With r2SCAN-D4//PBE0-D3(BJ), we obtain for the gas-phase reaction NbO(NH2)3 → NbO(NH2)2 + NH2 (remark: not checked against measurements) a bond dissociation enthalpy at 298 K of 381.1 kJ mol⁻¹.